Calculated properties

Measurements on unstrained MgO (Fm-3m) find a band gap of 7.8 eV (direct). Within hybrid DFT (HSE06), MgO (magnesium oxide) in P3m1 (constrained to the ZnO lattice) is found to have a theoretical band gap of 5.2 eV. K5CuO4 in C2/m was studied in HSE12s, where its theoretical band gap equals 2.7 eV.